[r²SCAN+rVV10] α-cristobalite SiO2(101) surface with 4.9 single silanol groups per nm², band of the Si-O stretch of OH bonded to Si (mixed with the bend of OH bonded to Si; the lower in wavenumber of 2 such; one mode per cell) at the reacting site after the step O-HfCl3* + H2O → O-HfCl2(OH)* + HCl (earlier: HfCl4 binds at O-H and loses Cl as HCl), A_cell = 1.6 nm² (remark: the product may have lower forms): mean internuclear distance r of the bonds taking part in the stretch = 1.614 Å, longitudinal interatomic force constant (Cartesian IFC) of the bond = 28.0 eV/Å², contribution of the assigned motion to the band = 41 %